Formula & Symmetry & System & Functional & Remark & Result & experimental value \\
\hline
Sn2S3Te & - & N substituting for S (site 2 of 3) in a sheet, 1 in 18 & DFT-r2SCAN & - & unit-cell edge length a 3.723 angstrom; lattice parameter b 6.515 angstrom; out-of-plane distance between the outermost atoms 3.501 angstrom; average nearest-neighbor distance at the 3-coordinate dopant site 2.105 angstrom; relative variation of the area per atom -2.185 % & - \\
Ge2As2Te5 & P-3m1, #164 & antimony-on-arsenic substitution, substituted fraction x = 1/8 & r²SCAN+rVV10 & - & substitutional energy -0.3 eV & - \\
ZrIn2 & I41/amd & (001) surface, 6.8 Å film & DFT-PBEsol & - & E_vac − EF 4.0 eV & - \\
La7Bi2SbN2 & I4/mmm, #139 & neutral oxygen interstitial defect, 24-atom supercell & SCAN+rVV10 & - & DOS near EF (about ±0.4 eV) 0.634 states/eV per atom & - \\
Rh4Al3GaGe2 & Cm & - & DFT-r2SCAN & - & V/N 15 Å^3/atom & - \\
Sn2S3 & - & neutral Sn-on-S antisite (3-fold site) in a sheet, 30-atom cell & PBEsol+D3(BJ) & doubtful & ionisation energy 5.2 eV & - \\
YTaAl & P4/nmm, #129 & (100) surface plane, d_slab = 6.1 Å & r²SCAN+SOC & - & DOS near EF (about ±0.2 eV) 1.307 states/eV per atom & - \\
RbBi2Br7 & P-1 & (110) surface, 12.7 Å film & HISS & - & ionisation energy 6.5 eV & - \\
Cu2HgGeS2Se2 & Fmm2, #42 & - & DFT-r2SCAN & - & unit-cell edge length a 7.968 angstrom; lattice parameter b 8.010 angstrom; cell length c 10.79 angstrom & - \\
L12 FePd3 & - & - & AM05 & - & net magnetization 1.1 μ_B/atom & saturation moment per atom = 1.09 μB (Cu3Au type, 0 K, ordered state) \\
Mg2CuAl & - & slab cut parallel to the (0001) plane, around 13 Å in thickness, indices relative to the ordered structure's axes, outermost Mg exchanged for Ca & vdW-DF3-opt2 & - & DOS near EF (about ±0.2 eV) 0.507 states/eV per atom & - \\
Ti3Co2Pd2As4 & Pm & Au substituting for Pd (10-fold site), 1 in 6 & HSE03 & - & DOS near EF (about ±0.4 eV) 0.385 states/eV per atom & - \\
L12 Pt3Sn & Pm-3m & Ag substituting for Sn, 1 in 8 & r²SCAN+SOC & - & DOS near EF (about ±0.4 eV) 0.442 states/eV per atom & - \\
CsNa5Bi2 & P3m1, #156 & (11-20) surface plane, d_slab = 5.4 Å & DFT-r2SCAN & doubtful: it includes the strain energy of another functional's geometry & surface energy γ 0.3 J/m2 & - \\
Co2Cu5 & Immm & - & DFT-r2SCAN & - & V/N 11 Å^3/atom & - \\
Ti8CN4 & P-4m2, #115 & hafnium-on-titanium substitution (site 4 of 4), substituted fraction x = 1/16 & DFT-HSE06 & - & substitutional energy 0.3 eV & - \\
Ti2Fe & I4/mmm, #139 & (100) surface plane, d_slab = 8.9 Å & EAM (force field) & - & surface energy γ 1.8 J/m2 & - \\
TaPd3 & P63/mmc, #194 & - & DFT-PBEsol & - & bulk modulus K 237 GPa & - \\
Mg3RhCu2 & P4/mmm, #123 & (110) surface plane, d_slab = 8.9 Å & DFT-PBEsol & - & surface energy γ 1.3 J/m2 & - \\
VGeSb & - & (100) film, about 7 Å thick (on the ordered crystal's own axes), with Nb for the outermost V & DFT-PBEsol & - & net magnetization 0.0 μ_B/atom & - \\
LuBiO2 & R-3m, #166 & - & DFT-HSE06 & doubtful: it includes the strain energy of another functional's geometry & E_form -2.5 eV atom⁻¹ & - \\
Hf2AgCu & P4mm, #99 & - & r²SCAN+SOC & doubtful: it includes the strain energy of another functional's geometry & E_form -0.1 eV atom⁻¹ & - \\
Y2PdAuAl4 & Amm2, #38 & neutral yttrium-on-palladium antisite, 32-atom supercell, elemental reference states & DFT-PBEsol & - & formation energy E_f 4.2 eV & - \\
HfZr2S3Se3 & - & neutral vacant sulfur site (next to 1 Hf and 2 Zr) in a sheet, 27-atom supercell & HSEsol & - & CBM depth below vacuum 4.8 eV & - \\